SSeV in P-6m2 / r²SCAN / net magnetic moment μ 0.31 μ_B/atom
rhombohedral Bi₂Se₃, P = 3 GPa / HSE / computed band gap 0.38 eV [measured: Bi2Se3 (tetradymite, R-3m) at ambient pressure: band gap = 0.27 eV (298 K)]
F₂P₂PtRh in P3m1, P = 1.5 GPa / GGA-PBE / near-Fermi-level density of states (DOS, window half-width ≈ 0.2 eV) 0.388 states/eV per atom
ordered Cd₀.₆₂₅Zn₀.₃₇₅S₀.₅Se₀.₅ in Cm / GGA-PBEsol / CBM effective mass 0.09 mₑ
CdS₅SeZn₅ in P3m1, under biaxial strain of +0.8% in the (10-10) plane / GGA-PBE / cell parameter along the c axis 19.57 angstrom / crystal density 4.291 g/cm3 / mean NN distance 2.389 angstrom / shortest Se–X distance (X in the first shell) 2.449 angstrom / longest Se bond length in the first coordination shell 2.490 angstrom / strain along the (10-10) plane normal -0.652 %
cubic Ge₂In₂O₇, (001) plane strained biaxially by +3.6%, remaining dimensions unchanged / GGA-PBEsol (remark: doubtful) / harmonic mean of the directional hole effective masses 1.713 mₑ
O₉Pb₃Ti₂Zr in Cmmm / GGA-PBEsol (remark: doubtful) / harmonic mean of the directional hole effective masses 0.464 mₑ
ordered Hg₀.₅Zn₀.₅O in R3m / PET-OMAD-S (machine-learned potential) / V/N 14.1 A^3/atom